HSE06 predicts that Na3OsO5 [P3_121] has a magnitude of the largest Os magnetic moment within atomic spheres of 0.37 Bohr magnetons.

HSE06 predicts that Na2CoO3 [C2/m] has a magnitude of the largest Co magnetic moment within atomic spheres of 1.00 Bohr magnetons.

HSE06 predicts that PbHgMnCl6 [P-31c] has a magnitude of the largest Mn magnetic moment within atomic spheres of 4.50 Bohr magnetons.

HSE06 predicts that RbCuVCl6 [C2] has a magnitude of the largest V magnetic moment within atomic spheres of 1.72 Bohr magnetons and a magnitude of the largest Cu magnetic moment within atomic spheres of 0.67 Bohr magnetons.

HSE06 predicts that K4FeO4 [P-1] has a magnitude of the largest Fe magnetic moment within atomic spheres of 3.03 Bohr magnetons and a magnitude of the largest O magnetic moment within atomic spheres of 0.13 Bohr magnetons.

HSE06 gives Co2PaO4 [Imma] a magnitude of the largest Co magnetic moment within atomic spheres of 2.59 Bohr magnetons.

HSE06 predicts that NaSr2RuO6 [P2_1/c] has a magnitude of the largest Ru magnetic moment within atomic spheres of 0.50 Bohr magnetons and a magnitude of the largest O magnetic moment within atomic spheres of 0.14 Bohr magnetons.

HSE06 gives PbNi2GeO6 [R3] a magnitude of the largest Ni magnetic moment within atomic spheres of 1.70 Bohr magnetons.

HSE06 predicts that Rb2WI2Cl4 [I4/mmm] has a magnitude of the largest W magnetic moment within atomic spheres of 1.21 Bohr magnetons.

HSE06 gives MgVBr4 [P2/m] a magnitude of the largest V magnetic moment within atomic spheres of 2.58 Bohr magnetons.

HSE06 predicts that Tl2PbAuBr6 [P-1] has a magnitude of the largest Au magnetic moment within atomic spheres of 0.34 Bohr magnetons.

HSE06 predicts that NiGeO3 [Pmma] has a magnitude of the largest Ni magnetic moment within atomic spheres of 1.70 Bohr magnetons.

HSE06 gives KAgScCl6 [C2] a magnitude of the largest Ag magnetic moment within atomic spheres of 0.43 Bohr magnetons and a magnitude of the largest Cl magnetic moment within atomic spheres of 0.13 Bohr magnetons.

HSE06 predicts that Mg14NiMnO16 [Pmmm] has a magnitude of the largest Mn magnetic moment within atomic spheres of 4.14 Bohr magnetons and a magnitude of the largest Ni magnetic moment within atomic spheres of 1.67 Bohr magnetons.

HSE06 gives PbFeGe3O7(OH)2·H2O [P21/m] a magnitude of the largest Fe magnetic moment within atomic spheres of 3.46 Bohr magnetons.

HSE06 gives GaMo4Se8 [Imm2] a magnitude of the largest Mo magnetic moment within atomic spheres of 0.23 Bohr magnetons.

HSE06 gives InCr(BO3)2 [R-3] a magnitude of the largest Cr magnetic moment within atomic spheres of 2.50 Bohr magnetons.

HSE06 predicts that TlMnCrO6 [C2] has a magnitude of the largest Mn magnetic moment within atomic spheres of 2.58 Bohr magnetons and a magnitude of the largest Cr magnetic moment within atomic spheres of 1.05 Bohr magnetons.

HSE06 predicts that Na2Ca2ReO6 [C2/m] has a magnitude of the largest Re magnetic moment within atomic spheres of 0.46 Bohr magnetons.

HSE06 predicts that lithium ozonide (LiO3) [Imm2] has a magnitude of the largest O magnetic moment within atomic spheres of 0.30 Bohr magnetons.

HSE06 gives Co2Ti3W(PO4)6 [R3] a magnitude of the largest Co magnetic moment within atomic spheres of 2.70 Bohr magnetons, a magnitude of the largest W magnetic moment within atomic spheres of 1.35 Bohr magnetons and a magnitude of the largest Ti magnetic moment within atomic spheres of 0.67 Bohr magnetons.

HSE06 predicts that AcFe2RhO6(O2) [P2/m] has a magnitude of the largest Fe magnetic moment within atomic spheres of 3.73 Bohr magnetons, a magnitude of the largest Rh magnetic moment within atomic spheres of 0.53 Bohr magnetons and a magnitude of the largest O magnetic moment within atomic spheres of 0.28 Bohr magnetons.

HSE06 predicts that MgNi2IrO6 [R3] has a magnitude of the largest Ni magnetic moment within atomic spheres of 1.63 Bohr magnetons, a magnitude of the largest Ir magnetic moment within atomic spheres of 1.14 Bohr magnetons and a magnitude of the largest O magnetic moment within atomic spheres of 0.17 Bohr magnetons.

HSE06 predicts that RuTa3S8 [Imm2] has a magnitude of the largest Ta magnetic moment within atomic spheres of 0.33 Bohr magnetons.

HSE06 predicts that C18H28CuF2N4O6 [P-1] has a magnitude of the largest Cu magnetic moment within atomic spheres of 0.71 Bohr magnetons.

HSE06 predicts that RbZnFe2Br8 [C2/m] has a magnitude of the largest Fe magnetic moment within atomic spheres of 3.95 Bohr magnetons and a magnitude of the largest Br magnetic moment within atomic spheres of 0.16 Bohr magnetons.

HSE06 gives Rb3Mn2I2Br5 [I4/mmm] a magnitude of the largest Mn magnetic moment within atomic spheres of 4.52 Bohr magnetons.

HSE06 predicts that CrTa2O5N [Cm] has a magnitude of the largest Cr magnetic moment within atomic spheres of 2.48 Bohr magnetons.

HSE06 gives CuMn2Fe3(PO4)6 [P1] a magnitude of the largest Fe magnetic moment within atomic spheres of 4.00 Bohr magnetons, a magnitude of the largest Mn magnetic moment within atomic spheres of 3.47 Bohr magnetons, a magnitude of the largest Cu magnetic moment within atomic spheres of 1.15 Bohr magnetons and a magnitude of the largest O magnetic moment within atomic spheres of 0.16 Bohr magnetons.

HSE06 predicts that CuZnPdO4 [Imma] has a magnitude of the largest Cu magnetic moment within atomic spheres of 0.75 Bohr magnetons and a magnitude of the largest O magnetic moment within atomic spheres of 0.12 Bohr magnetons.

HSE06 predicts that CaNbO3 [R3c] has a magnitude of the largest Nb magnetic moment within atomic spheres of 0.48 Bohr magnetons.

HSE06 gives double perovskite Ba2CdReO6 a magnitude of the largest Re magnetic moment within atomic spheres of 0.45 Bohr magnetons.